Crystal  Space group  experiment  Method  Result
Lu₂MgGa₂  #127  -  r2SCAN  density 7.88 g/cm³; energy above competing phases 3 meV/atom; cohesive energy 3.79 eV/atom; states at Fermi level 0.49 per eV per atom
Hg3Cl2  I4/mmm  -  r2SCAN+D3  density 6.92 g/cm³; energy above competing phases 90 meV/atom
Na₂Cr₂TiO₆  #8  -  r2SCAN+U  density 3.93 g/cm³; energy above competing phases 17 meV/atom
HfSiP₂N₆  #15  -  r2SCAN  density 6.24 g/cm³; energy above competing phases 2 meV/atom; cohesive energy 5.68 eV/atom
Ag₃F₂  #193  -  HSE06  density 7.87 g/cm³
Ba₅In₃  #140  -  r2SCAN+rVV10  density 4.77 g/cm³; energy above competing phases 35 meV/atom; cohesive energy 2.83 eV/atom; states at Fermi level 0.95 per eV per atom
Rb₂CeCl₆  #225  -  PBE  density 2.84 g/cm³; energy above competing phases -83 meV/atom; cohesive energy 3.67 eV/atom
CdMoO₃(SO₄)  #4  -  r2SCAN  density 3.37 g/cm³; energy above competing phases 72 meV/atom; cohesive energy 4.63 eV/atom
LiMnNiSi  #164  -  r2SCAN  density 4.46 g/cm³; energy above competing phases 100 meV/atom; cohesive energy 3.85 eV/atom; states at Fermi level 0.39 per eV per atom
YNi₄Pd  #216  -  r2SCAN  density 8.77 g/cm³; energy above competing phases 84 meV/atom; cohesive energy 4.78 eV/atom; states at Fermi level 0.96 per eV per atom
Ta3NbOs4Ga2  R-3m  -  r2SCAN  density 16.44 g/cm³; cohesive energy 7.14 eV/atom; states at Fermi level 0.31 per eV per atom
La3AgCd3Sn2  P-62m  -  r2SCAN  density 7.49 g/cm³; energy above competing phases -13 meV/atom; cohesive energy 3.35 eV/atom; states at Fermi level 0.33 per eV per atom
KNaLiP  #11  -  LAK  density 1.73 g/cm³
KTlPo  #216  -  PBE  density 5.33 g/cm³; cohesive energy 2.30 eV/atom
Gd₃AgGa₅  #189  -  r2SCAN  density 8.14 g/cm³; energy above competing phases 29 meV/atom; cohesive energy 3.88 eV/atom; states at Fermi level 0.42 per eV per atom
TiNb4  I4/m  -  r2SCAN  density 7.81 g/cm³; energy above competing phases 21 meV/atom; cohesive energy 6.06 eV/atom; states at Fermi level 1.52 per eV per atom
LiSr2IO6  C2/m  -  r2SCAN  density 5.42 g/cm³; energy above competing phases -42 meV/atom; cohesive energy 4.37 eV/atom
TmMgSn  #139  -  r2SCAN  density 7.01 g/cm³; energy above competing phases -71 meV/atom; states at Fermi level 0.30 per eV per atom
RbPd₂Te₂  #139  -  r2SCAN+rVV10  density 6.94 g/cm³; energy above competing phases 98 meV/atom; cohesive energy 3.51 eV/atom; states at Fermi level 0.62 per eV per atom
Lu₂NpSc₂Pt₅  #63  -  r2SCAN  density 13.43 g/cm³; energy above competing phases 36 meV/atom; cohesive energy 6.21 eV/atom; states at Fermi level 0.71 per eV per atom
MnRhAs  #216  -  PBE  density 7.81 g/cm³; energy above competing phases 118 meV/atom; cohesive energy 4.42 eV/atom; states at Fermi level 0.53 per eV per atom
SnBr₂  #58  SnBr2 (Pnma): density 4.92 g/cm³, cohesive energy 2.71 eV per atom (heats of formation)  r2SCAN+rVV10  density 4.47 g/cm³; energy above competing phases 55 meV/atom; cohesive energy 2.92 eV/atom
Sc₂Hf₅O₁₃  #1  -  r2SCAN  density 8.72 g/cm³; energy above competing phases 47 meV/atom; cohesive energy 7.61 eV/atom
HfNiIr  #62  -  r2SCAN  density 15.75 g/cm³; energy above competing phases 98 meV/atom; cohesive energy 6.71 eV/atom; states at Fermi level 0.55 per eV per atom